Simulation summary

Formula & Symmetry & Method & High-frequency dielectric constant ε_∞ & Wavenumber of the lowest optical phonon at the Γ point [cm^-1] & Highest phonon frequency at Γ with the non-analytical term correction [cm^-1] & Lowest polar transverse optical phonon frequency ω_TO [cm^-1] & Zero-frequency birefringence \\
\hline
Li2Sc2CO2 & R-3m, No. 166 & DFT (r2SCAN) & 7.85 & 178 & 719 & 178 & 3.09 \\